{"formula": "UPS", "sg": "P4/nmm, No. 129", "case": "neutral antisite S on the P sublattice, 24-atom cell", "xc": "r2SCAN", "density of electronic states g(E) within roughly 0.4 eV on either side of the Fermi level [states/eV per atom]": 0.869, "degree of spin polarisation around E_F [%]": 72.12, "net spin magnetic moment per cell [μB]": 18.75, "largest on-site spin moment [μB]": 2.267}
{"formula": "Mo2V2S7Se", "sg": "P3m1, No. 156", "xc": "LDA", "density of electronic states g(E) within roughly 0.4 eV on either side of the Fermi level [states/eV per atom]": 0.329, "degree of spin polarisation around E_F [%]": -11.20, "largest on-site spin moment [μB]": 0.781}
{"formula": "In3Ga2Te5", "sg": "C2/m, No. 12", "case": "Sb-on-In substitution (site 1 of 2), 16.7% Sb", "xc": "mBEEF", "density of electronic states g(E) within roughly 0.4 eV on either side of the Fermi level [states/eV per atom]": 0.403}
{"formula": "TiSnSSe3", "case": "sheet", "xc": "HSE12s", "density of electronic states g(E) within roughly 0.4 eV on either side of the Fermi level [states/eV per atom]": 0.110}
{"formula": "ZrNiGa", "sg": "P-62m", "xc": "HSE06", "density of electronic states g(E) within roughly 0.4 eV on either side of the Fermi level [states/eV per atom]": 0.308}
{"formula": "Zr2Zn3Al3", "sg": "Pmmm, No. 47", "xc": "BEEF-vdW", "density of electronic states g(E) within roughly 0.4 eV on either side of the Fermi level [states/eV per atom]": 0.296}
{"formula": "CaPdRuGe2", "sg": "I-4m2", "case": "In substituting for Pd, 1 in 5", "xc": "HISS", "density of electronic states g(E) within roughly 0.4 eV on either side of the Fermi level [states/eV per atom]": 0.313}
{"formula": "Zr2O", "sg": "P-31m, No. 162", "xc": "HSE06", "density of electronic states g(E) within roughly 0.4 eV on either side of the Fermi level [states/eV per atom]": 0.294}
{"formula": "Ca2RuZn3", "sg": "R-3m, No. 166", "case": "Zr-on-Ca substitution, 1 in 8", "xc": "r2SCAN+rVV10+SOC", "density of electronic states g(E) within roughly 0.4 eV on either side of the Fermi level [states/eV per atom]": 0.504}
{"formula": "Sr3La3Si4", "sg": "C2", "xc": "r2SCAN", "density of electronic states g(E) within roughly 0.4 eV on either side of the Fermi level [states/eV per atom]": 0.593}
{"formula": "La6InGe2", "sg": "P-62m, No. 189", "xc": "WC", "density of electronic states g(E) within roughly 0.4 eV on either side of the Fermi level [states/eV per atom]": 1.175}
{"formula": "Ti2Al5", "sg": "P-1", "case": "neutral Al-on-Ti antisite, 28-atom cell", "xc": "HSE06", "density of electronic states g(E) within roughly 0.4 eV on either side of the Fermi level [states/eV per atom]": 0.408}